Q: What does DFT (r2SCAN) give for Au2 Y3 [Cmmm, #65]?
A: The DOS within ~0.2 eV of E<sub>F</sub> is 1.006 states/eV per atom, the Drude plasma energy ħω_p averaged over directions is 3.107 eV and the orientation-averaged ρλ product is 18.40 10⁻¹⁶ Ω m².

Task: estimate the hybrid DFT (HSE06) result for Al3 Cu1 Ni1 Rh1 [P4mm, #99].
Answer: DOS within ~0.2 eV of E<sub>F</sub> 0.219 states/eV per atom

Q: What does DFT (r2SCAN) give for Ba3 In2 Zn1 [P4/mmm, #123] (remark: doubtful)?
A: The DOS within ~0.2 eV of E<sub>F</sub> is 0.830 states/eV per atom.

Task: estimate the DFT (LDA) result for CGe2Si5 [P3m1].
Answer: DOS within ~0.2 eV of E<sub>F</sub> 0.072 states/eV per atom

Q: What does TM give for IrRhZnGa [F-43m]?
A: The DOS within ~0.2 eV of E<sub>F</sub> is 0.248 states/eV per atom and the mean Fermi speed is 8.986 10⁵ m/s.

Q: What does r²SCAN+D3(BJ) give for Cd1 F6 Na1 Rb1 [P312, #149] ([11-20]–[0001] shear strain: +3%)?
A: The DOS within ~0.2 eV of E<sub>F</sub> is 1.217 states/eV per atom.

Q: What does hybrid DFT (HSE06) give for CaGeN [P4/nmm] (+1% uniaxial strain along [001])?
A: The DOS within ~0.2 eV of E<sub>F</sub> is 0.146 states/eV per atom, the strain energy is 1.273 meV per atom and the longitudinal stress in uniaxial tension (+) or compression (−) is 2.558 GPa.

Task: estimate the DFT (r2SCAN) result for D1a MoNi<sub>4</sub> (under biaxial strain of -3% in the (001) plane).
Answer: DOS within ~0.2 eV of E<sub>F</sub> 1.050 states/eV per atom, strain energy 19.71 meV per atom and direction-averaged in-plane stress σ<sub>ip</sub> (positive for tension) -9.634 GPa

Q: What does mBEEF give for CoIr7 [Fm-3m]?
A: The DOS within ~0.2 eV of E<sub>F</sub> is 0.799 states/eV per atom, the spin polarisation in the vicinity of the Fermi level is 1.19 % and the maximum spin magnetic moment on a single atom is 2.206 μ_B.

Q: What does LDA+SOC give for MoPt2Au [P4/mmm]?
A: The DOS within ~0.2 eV of E<sub>F</sub> is 0.626 states/eV per atom.

Task: estimate the DFT-PBEsol result for Al1 Cu1 Ni1 Zr1 [F-43m, #216] (under biaxial strain of +1.5% in the (001) plane).
Answer: DOS within ~0.2 eV of E<sub>F</sub> 0.455 states/eV per atom, mean Fermi speed 3.664 10⁵ m/s, strain energy 3.194 meV per atom and direction-averaged in-plane stress σ<sub>ip</sub> (positive for tension) 2.565 GPa

Q: What does DFT-PBEsol give for Pt2 Ta1 [Immm, #71] (at 6 GPa)?
A: The DOS within ~0.2 eV of E<sub>F</sub> is 0.490 states/eV per atom and the mean Fermi speed is 6.416 10⁵ m/s.

Task: estimate the AM05 result for NbPdSi [I4mm].
Answer: DOS within ~0.2 eV of E<sub>F</sub> 0.577 states/eV per atom and mean Fermi speed 3.596 10⁵ m/s

Task: estimate the WC result for L12 Ni3Sn [Pm-3m].
Answer: DOS within ~0.2 eV of E<sub>F</sub> 0.697 states/eV per atom and mean Fermi speed 1.468 10⁵ m/s

Task: estimate the HISS result for Cd1 Ni4 Yb1 [F-43m, #216].
Answer: DOS within ~0.2 eV of E<sub>F</sub> 0.480 states/eV per atom

Task: estimate the DFT (r2SCAN) result for Ag3 Cd1 [Pm-3m, #221] (in the unit cell of Ag<sub>3</sub>In).
Answer: DOS within ~0.2 eV of E<sub>F</sub> 0.267 states/eV per atom and mean Fermi speed 13.24 10⁵ m/s